Calculated properties

DFT-PBEsol gives Sr₃HfFeRuO₉ (space group P3m1, trigonal) (remark: doubtful: the cell and its end members may not have kept one structure) a mixing energy relative to Sr₃HfFe₂O₉ and Sr₃HfRu₂O₉ in the P3̄m1 structure of 0.268 meV/atom.